At the the study of adsorption in HSE06+D4 (starting from r2SCAN's structures) level, the (110) surface plane of AcCrO4Sr (I4mm) shows an energy of adsorption of CO from the D4-corrected HSE06 hybrid functional of -0.91 eV.